Computed values

r²SCAN predicts that TaN [P-62m, No. 189] (ε-phase, tensile loading axis [0001], lateral and shear stresses relaxed) has a strain energy at 15% tensile strain of 349.6 meV atom⁻¹ and a strain energy at 17.5% tensile strain of 449.9 meV atom⁻¹. r2SCAN+rVV10 predicts that MoS2 [P6_3/mmc, No. 194] (2H, relaxed (pure) shear in the (10-10)[-12-10] system) (remark: past the first instability in r2SCAN+rVV10) has a strain energy at 17.5% shear strain of 127.0 meV atom⁻¹, a strain energy at 21% shear strain of 170.9 meV atom⁻¹ and a strain energy at 24.5% shear strain of 214.6 meV atom⁻¹. r²SCAN predicts that CoSi2 [Fm-3m, No. 225] (fluorite structure, (110)[001] shear, other stress components relaxed) (remark: the structure may change to another form before the highest stress; past the first instability in r2SCAN) has a strain energy at 14.9% shear strain of 70.4 meV atom⁻¹, a strain energy at 15.8% shear strain of 76.7 meV atom⁻¹, a strain energy at 16.6% shear strain of 83.1 meV atom⁻¹, a strain energy at 17.5% shear strain of 89.9 meV atom⁻¹, a strain energy at 21% shear strain of 123.2 meV atom⁻¹ and a strain energy at 24.5% shear strain of 165.9 meV atom⁻¹. r²SCAN gives Ti2AlC [P6_3/mmc, No. 194] (MAX phase, [0001] uniaxial tension, transverse stresses relaxed) a strain energy at 15% tensile strain of 197.4 meV atom⁻¹, a strain energy at 17.5% tensile strain of 251.8 meV atom⁻¹, a strain energy at 20% tensile strain of 308.1 meV atom⁻¹, a strain energy at 22.5% tensile strain of 365.3 meV atom⁻¹, a strain energy at 25% tensile strain of 422.0 meV atom⁻¹ and a strain energy at 27.5% tensile strain of 477.1 meV atom⁻¹.